Formula, System, Functional, Remark, Result
SiH₃N(CH₃)₂* on NbSi₂(101̄2) (Si-terminated) with 6.5 Br per nm² pre-adsorbed, 1.53 nm² cell, RPBE//rev-vdW-DF2, the same calculation in rev-vdW-DF2 missed its lab check on clean surfaces; the surface itself rearranges, chemisorption or physisorption energy (negative if bound) 0.16 eV
SiH₄ adsorbed at 2.4 (CH₃)₃CN nm⁻² precoverage on the Si-terminated tetragonal MoSi₂(112) surface, 1.65 nm² cell, RPBE//rev-vdW-DF2, the same calculation in rev-vdW-DF2 missed its lab check on clean surfaces, chemisorption or physisorption energy (negative if bound) 0.17 eV
"Br(ads) on TaSi₂(101̄2) (Si termination, Cl precoverage 3.9 nm⁻²)", 1.53 nm² cell, rev-vdW-DF2, this method missed its lab check on clean surfaces, chemisorption or physisorption energy (negative if bound) -3.11 eV; adsorption energy penalty vs. the clean surface (positive = weaker binding) 0.06 eV
H2 adsorbed on Si-terminated PtSi(011) (axes b < a < c) precovered with 11.4 F per nm², 1.58 nm² cell, RPBE//rev-vdW-DF2, the same calculation in rev-vdW-DF2 missed its lab check on clean surfaces; the surface itself rearranges; the layer rearranges into a lower form than its reference; an adsorbed state may be short-lived; the search may have missed a lower arrangement of the layer; may include a further rebuilding of the surface; the layer is metastable, chemisorption or physisorption energy (negative if bound) 0.01 eV; adsorption energy penalty vs. the clean surface (positive = weaker binding) 0.00 eV
SiHCl₃ on a free-standing WSe₂ monolayer, "coverage 0.66 per nm², intact", RPBE-D3//r2SCAN+rVV10, not checked against measurements, "E_slab+ads − E_slab − E_ads,free -0.44 eV"
"W(NtBu)2(NMe2)2 adsorbed on chlorinated rutile TiO2(110), with 2.6 terminal Cl and 2.6 bridging Cl per nm²", "coverage 0.44 per nm², intact", rev-vdW-DF2//r2SCAN+rVV10, "not checked against measurements; its spin isn't that in which it was relaxed; the gap nearly closes, so it's sensitive to the cell and method; depends on the slab's thickness", "E_slab+ads − E_slab − E_ads,free -1.17 eV"
AlCl on the Al/Ru-terminated (110) surface of RuAl, -, r2SCAN+rVV10//rev-vdW-DF2, the same calculation in rev-vdW-DF2 missed its lab check; the slab's lower magnetic state isn't used, chemisorption or physisorption energy (negative if bound) -3.54 eV; formation energy w.r.t. Al(s) + HCl(g) + H₂(g) -2.77 eV
Co(CO)₃(NO) on TiN(111) with surface NH groups at full coverage in the next nitrogen lattice positions, "coverage 1.08 per nm², intact", r2SCAN+rVV10 in VASP, not checked against measurements; an idealized termination, "E_slab+ads − E_slab − E_ads,free -0.56 eV"
"HNMe2 adsorbed on bare tetragonal W2N(001), of the β-Mo2N type", "coverage 0.68 per nm², intact", vdW-DF2, "the same calculation in r2SCAN+rVV10 missed its lab check; the surface is metastable, as it has a lower form", "E_slab+ads − E_slab − E_ads,free -1.43 eV"
C₂H₄ on pristine hexagonal wurtzite ZnO(101̄0), "coverage 0.75 per nm², intact", rev-vdW-DF2//r2SCAN+rVV10, -, "E_slab+ads − E_slab − E_ads,free -0.70 eV"
adsorbed BCl₃ on β-Si₃N₄(0001) terminated with 6.0 Cl plus 6.0 NH per nm², "coverage 0.67 per nm², intact", rev-vdW-DF2//r2SCAN+rVV10, not checked against measurements, "E_slab+ads − E_slab − E_ads,free -0.25 eV"
Al(CH₃)₃ adsorbate on Mo(110) precovered with acetylacetonate (acac) at an areal density of 2.3 nm⁻², "1.75 nm² cell, acac: acetylacetonate", r2SCAN+rVV10//rev-vdW-DF2, the same calculation in rev-vdW-DF2 missed its lab check on clean surfaces; the layer has a lower arrangement that the search missed, chemisorption or physisorption energy (negative if bound) -1.53 eV